Computed values

Ir (Fm$\bar{3}$m), dissolved Y | r2SCAN meta-GGA (remark: this method missed its lab check on differences between solutes) | equilibrium E$_{a}$ for diffusion via vacancies, from the ground-state site: 3.69 eV